Simulation summary

When the etch step (*O)3Ge(OH) + HF(g) + H2O(g) → (*O)3GeF + H2O(g) + H2O(g) (HF replacing OH, with H2O as the proton's relay; Ge in place of the reacting Si atom) on low-cristobalite SiO₂(101) carrying 4.9 single silanol (≡Si–OH) sites per nm² (1.63 nm² surface cell) is calculated with HSE06-D3(BJ)//r²SCAN+rVV10 with a ωB97M-V cluster correction (remark: r2SCAN+rVV10 missed its lab check on barriers; a lower path may exist), the activation barrier (from the adsorbed state) is 0.81 eV, the transition-state energy (relative to the separated reactants) is -0.40 eV, the reverse barrier (from the adsorbed products) is 0.73 eV and the overall barrier (largest rise from any state to a later one, desorption included) is 1.11 eV. When the etch step (*Si)2SiF2 + HF(g) + NH3(g) → (*Si)SiF3 + *SiH + NH3(g) (HF breaking the Si-Si back bond, with NH3 as the proton's relay; once the site has reacted with 1 HF) on Si(100)-(2×1):H with one H on each dimer atom (1.18 nm² surface cell) is calculated with ωB97M-V//r²SCAN+rVV10 (remark: r2SCAN+rVV10 missed its lab check on barriers), the activation barrier (from the adsorbed state) is 0.69 eV, the transition-state energy (relative to the separated reactants) is -0.27 eV and the reverse barrier (from the adsorbed products) is 1.31 eV.